Computed values

r²SCAN+rVV10 shifted to the HSE06 gap run on Rb8CmO6 (P-1) finished: refractive index at long wavelengths = 1.91, electronic permittivity = 3.65, refractive index at 589 nm = 1.97, birefringence at long wavelengths = 0.150, birefringence at 589 nm = 0.184, onset of direct absorption at 1 per μm = 1.77 eV
r²SCAN+rVV10 shifted to the HSE06 gap run on cesium sodium copper bromide CsNa2CuBr4 (Cmcm) finished: refractive index at long wavelengths = 1.75, electronic permittivity = 3.05, refractive index at 589 nm = 1.78, birefringence at long wavelengths = 0.019, birefringence at 589 nm = 0.024, Abbe number = 33
r²SCAN shifted to the HSE06 gap+SOC run on AgIn2Te3At (Cm) finished: refractive index at long wavelengths = 2.87, electronic permittivity = 8.26, refractive index at 589 nm = 3.39, birefringence at long wavelengths = 0.106, birefringence at 589 nm = 0.440, onset of direct absorption at 1 per μm = 1.09 eV
r²SCAN shifted to the HSE06 gap run on AgPdF4 (C2/c) finished: refractive index at long wavelengths = 2.14, electronic permittivity = 4.57, refractive index at 589 nm = 2.88, birefringence at long wavelengths = 0.210, birefringence at 589 nm = 0.651, onset of direct absorption at 1 per μm = 2.12 eV
r²SCAN+rVV10 shifted to the HSE06 gap run on potassium silver yttrium bromide K2AgYBr6 (P21/c) finished: refractive index at long wavelengths = 1.83, electronic permittivity = 3.37, refractive index at 589 nm = 1.88, birefringence at long wavelengths = 0.012, birefringence at 589 nm = 0.014, Abbe number = 28
r²SCAN+U shifted to the HSE06 gap run on Ba2CaCoFe2F14 (C2/c) finished: refractive index at long wavelengths = 1.56, electronic permittivity = 2.44, refractive index at 589 nm = 1.58, birefringence at long wavelengths = 0.003, birefringence at 589 nm = 0.003, Abbe number = 51
r²SCAN+rVV10 shifted to the HSE06 gap run on CsZnInCl4 (P21/m) finished: refractive index at long wavelengths = 1.86, electronic permittivity = 3.47, refractive index at 589 nm = 1.92, birefringence at long wavelengths = 0.037, birefringence at 589 nm = 0.047, Abbe number = 19
r²SCAN shifted to the HSE06 gap run on rubidium actinium rhenium nitride Rb2AcReN4 (Pmn21) finished: refractive index at long wavelengths = 2.17, electronic permittivity = 4.73, refractive index at 589 nm = 2.29, birefringence at long wavelengths = 0.109, birefringence at 589 nm = 0.142, Abbe number = 13